In2Al3AsP4 in R3m; DFT (PBEsol) (remark: without LO-TO splitting); highest Γ-point phonon frequency 444 cm^-1
CaZn7O8 in P3m1; MS0 (remark: doubtful: it includes the strain energy of another functional's geometry); formation energy per atom -1.66 eV per atom
Ru6AgCu in C2/m; hybrid DFT (HSE06); DOS within ~0.2 eV of EF 0.933 states/eV per atom
Ti2SnHfS8 in P3m1; rev-vdW-DF2; formation energy per atom -1.27 eV per atom
Hf3PbO in Cmcm, -1% biaxial strain in the (010) plane; DFT (PBEsol); DOS within ~0.2 eV of EF 0.545 states/eV per atom; average of the two in-plane principal stresses (tension taken as positive) -1.270 GPa
Mg6GaAl in P4/mmm; DFT (LDA); atomic volume 19.8 Å3/atom
Ga5Al3Te3Se5 in P3m1; rev-vdW-DF2; directionally averaged hole effective mass (harmonic mean) 0.296 m0
Fe2Pt in P-3m1, at 5 GPa; DFT (r2SCAN); DOS within ~0.2 eV of EF 0.963 states/eV per atom; spin polarization near EF -71.28 %; largest local magnetic moment (spin contribution) 3.138 μ_B
CsBrF2 in R-3m; DFT (PBEsol) (remark: without LO-TO splitting); highest Γ-point phonon frequency 454 cm^-1
LaMnNP in P4/nmm, +1.5% biaxial strain in the (001) plane; DFT (r2SCAN); DOS within ~0.2 eV of EF 0.148 states/eV per atom; spin polarization near EF 18.36 %; largest local magnetic moment (spin contribution) 1.978 μ_B
Ca3SiN3 in R-3; TASK; directionally averaged hole effective mass (harmonic mean) 1.115 m0
CsRbCa2Bi2 in P4mm; r2SCAN+D3(BJ) (remark: doubtful); directionally averaged hole effective mass (harmonic mean) 2.339 m0